Computed values

Calculations on SnBeCuLiS<sub>4</sub> in I-4 with hybrid DFT (HSE06) yield a computed least direct gap of 2.34 eV.
Calculations on Cd<sub>2</sub>Sb<sub>2</sub>O<sub>7</sub> in Fd-3m with hybrid DFT (HSE06) yield a computed least direct gap of 2.38 eV.
Calculations on Mo<sub>4</sub>Bi<sub>3</sub>As<sub>3</sub>Te<sub>8</sub> in P3 with hybrid DFT (HSE06) yield a computed least direct gap of 1.18 eV and a computed band gap with spin-orbit coupling of 0.58 eV.
With hybrid DFT (HSE06), we obtain for AsO<sub>2</sub> in P2<sub>1</sub> a computed least direct gap of 5.24 eV and a computed band gap with spin-orbit coupling of 5.18 eV.
With hybrid DFT (HSE06), we obtain for ordered GaAl<sub>2</sub>O<sub>5</sub> in Pnnm a computed least direct gap of 5.70 eV and a computed band gap with spin-orbit coupling of 5.67 eV.
With hybrid DFT (HSE06), we obtain for CdCl<sub>2</sub>·H<sub>2</sub>O in C2/m a computed least direct gap of 1.75 eV and a computed band gap with spin-orbit coupling of 1.63 eV.
With HSEsol, we obtain for AuLa<sub>2</sub>NaO<sub>6</sub> in P2<sub>1</sub>/c a computed least direct gap of 3.72 eV, a computed band gap with spin-orbit coupling of 3.68 eV, a density of 7.49 g/cm³ and an energy above competing phases of 52 meV/atom.
With hybrid DFT (HSE06), we obtain for Nb<sub>2</sub>MgPb<sub>2</sub>O<sub>10</sub> in P4<sub>2</sub>/mnm a computed least direct gap of 2.98 eV and a computed band gap with spin-orbit coupling of 3.01 eV.
With hybrid DFT (HSE06), we obtain for Th<sub>2</sub>CuAgN<sub>2</sub>Se<sub>2</sub> in Pccm a computed least direct gap of 1.87 eV, a computed band gap with spin-orbit coupling of 1.73 eV, a density of 8.95 g/cm³ and an energy above competing phases of 2 meV/atom.
Calculations on AlScSr<sub>3</sub>N<sub>4</sub> in Pnna with hybrid DFT (HSE06) yield a computed least direct gap of 2.77 eV and a computed band gap with spin-orbit coupling of 2.67 eV.
With hybrid DFT (HSE06), we obtain for Cs2S8O25 in P1 a computed least direct gap of 6.48 eV.
Calculations on Al<sub>2</sub>MgO<sub>4</sub> in R3m with hybrid DFT (HSE06) yield a computed least direct gap of 5.27 eV.
Calculations on GaAlB<sub>2</sub>O<sub>6</sub> in Cc with hybrid DFT (HSE06) yield a computed least direct gap of 6.17 eV and a computed band gap with spin-orbit coupling of 6.17 eV.
With hybrid DFT (HSE06), we obtain for Mg<sub>3</sub>Te<sub>2</sub>I<sub>2</sub> in P-3m1 a computed least direct gap of 3.21 eV and a computed band gap with spin-orbit coupling of 2.17 eV.
Calculations on NbCrInO<sub>7</sub> in P3 with r2SCAN+rVV10 yield a computed least direct gap of 1.94 eV.
With hybrid DFT (HSE06), we obtain for V<sub>3</sub>BiO<sub>9</sub> in C222<sub>1</sub> a computed least direct gap of 4.06 eV.